With HSE, we obtain for Hg6S2Te3Se in P1 a formation energy per atom of -0.26 eV per atom.